According to r2SCAN+rVV10 on rescaled r2SCAN geometries, H trapped at a vacancy of Mo in MoN (Pnma) (remark: not checked against measurements) has a log10 of the vacancies per host atom needed to trap half of the H (100 °C) of -21.6, a log10 of the vacancies per host atom needed to trap half of the H (400 °C) of -12.2 and a log10 of the vacancies per host atom needed to trap half of the H (800 °C) of -7.8.
According to r2SCAN meta-GGA, an O atom (bonded to 2 In and 1 Zn; 2.92 Å from the defect) at an O vacancy (charge 0; the missing O was bonded to 2 In, 1 Ga and 1 Zn; nearest metals Zn at 1.8 Å, Ga at 1.9 Å, In at 2.6 Å, In at 2.6 Å and Ga at 3.3 Å) in low-density a-InGaZnO₄ model with ρ = 4.75 g·cm⁻³ (remark: such values missed their lab check; a learned potential made the glass; the sign means little, as η is near 1) has a quadrupole coupling C_Q of ¹⁷O of 5.15 MHz and a field-gradient asymmetry η of 0.90.
At the PBEsol + non-self-consistent spin-orbit coupling on rescaled r2SCAN geometries level, a free-standing 0.68 nm thick (110) film of moly disilicide (MoSi₂) (I4/mmm) (thickness 3 ML, temperature 300 K, current direction [11̄0]) (remark: not checked against measurements) shows a ballistic conductance per width of 5.64 G₀/nm, a ballistic conductance per cross-sectional area of 0.645 ×10¹⁵ S/m², a ratio to the bulk's ballistic conductance per area of 5.33 and a ratio to the bulk's conductivity (at the same constant relaxation time) of 4.01.
At the HSE06-D3//r2SCAN+rVV10 level, dicobalt hexacarbonyl tert-butylacetylene adsorbed on fluorinated α-Al2O3(0001), with 15.3 bridging F per nm² (coverage 0.73 per nm², intact) (remark: not checked against measurements) shows an adsorption energy (negative if bound) of -0.87 eV.
According to DD-PBE0 on HSE06 geometries, N on O's site next to interstitial Zn in wurtzite ZnO (P63mc) (charge +2, spin 1/2, about C1 symmetry, nucleus: Zn with 4 O at 1.92 to 2.26 Å, 1 N at 2.11 Å and 5 Zn at 2.48 to 2.65 Å, part of the defect, 2.11 Å from the atom with the most spin) (remark: the isotropic part lacks core polarization) has an isotropic ⁶⁷Zn hyperfine coupling a of -20.1 MHz and an axial ⁶⁷Zn hyperfine coupling b (A∥ = a + 2b) of -0.94 MHz.
At the DD-PBE0 + transition-state theory with r2SCAN prefactors level, interstitial H in amorphous Ga2O3 (180-atom sample no. 2) (remark: a learned potential made the glass; the activation energy is too high, to judge by measurements) shows a log10 of the defect's diffusivity in cm²/s (charge +1, at 100 °C) of -18.0, a log10 of the defect's diffusivity in cm²/s (charge +1, at 200 °C) of -14.4, a log10 of the defect's diffusivity in cm²/s (charge +1, at 300 °C) of -12.1 and a log10 of the defect's diffusivity in cm²/s (charge +1, at 400 °C) of -10.5.
According to HSE06 ΔSCF on r2SCAN+rVV10 geometries, a C atom (in C2H5S; bonded to 3 H and C) of reacted EtSH (split into C2H5S (on In) and H (on O)) on hydroxylated bixbyite In2O3(111), with 3.4 bridging OH per nm² (coverage 0.56 per nm²) (remark: its lab check passed, but had no case like this; other products may be lower) has a core-level C 1s binding energy (from the vacuum level of the adsorbate-free surface, calibrated to one measured line) of 289.36 eV.
At the scalar-relativistic LDA level, a pair of neutral S and As atoms in vacuum (different orbitals for different spins, lowest state found) (remark: unlike r2SCAN's) shows a net number of unpaired spins (0.4 Å apart) of 1 and a net number of unpaired spins (0.6 Å apart) of 1.
At the HSE06+rVV10 on r2SCAN+rVV10 geometries level, single Ru atom on suspended pristine single-layer 1H-MoS₂, 2% biaxial tension applied (remark: not checked against measurements; assumes that the spin changes freely) shows a barrier to pass through the sheet from where it lands of 1.82 eV.
At the r2SCAN on r2SCAN+rVV10 geometries level, a free-standing (011) film of 8 cation layers cut from polar orthorhombic (Pca21) HfO2 (polar axis c, 1×2 cell, with 1 × (O²⁻ added on the positive face and O²⁻ taken off on the negative face) per 74 Å² cell) (remark: not checked against measurements) shows a surface energy (mean of both faces) of 1.73 J/m2, an energy relative to the bulk monoclinic (P21/c) phase of 563.3 meV per cation, an energy of the crystal that it was cut from relative to the bulk monoclinic (P21/c) phase of 61.7 meV per cation and a vacuum level at the polarization's positive face minus that at its negative face of -0.23 eV.
According to r2SCAN+rVV10, wurtzite Al₀.₇₅Sc₀.₂₅N doped with 8.33% Y on the cation sites ((0001) film, biaxial strain ε = -1%, one quasi-random cation arrangement in an Al₃₂Sc₁₂Y₄N₄₈ cell) (remark: not checked against measurements) has a longitudinal sound speed along c at open circuit of 8.85 km/s.
According to LC-ωPBE-D3(BJ)/SMD//B3LYP-D4, HF₂⁻ attack on a WO₂(OH)-OWO₂OH cluster representing WO₃ with W–O bond rupture in aqueous medium (plus 3 explicit H2O, etchant conc. 1 M, route beginning with attachment of the incoming group to the metal) (remark: this method missed its lab check; rough, as its top isn't a saddle; the metal has fewer neighbors than in many solids, so may react far more easily than its film; the metal may hold too few waters; ωB97M-V's barriers on metals are below measured ones; forms with a further bridge, which can be much lower, were left out) has a Gibbs energy barrier at 25 °C (largest rise from the reactants or any minimum reached first) of 37.9 kJ/mol and a log10 of the Eyring rate per bond in s⁻¹ (25 °C, 1 mol/L of etchant) of 6.2.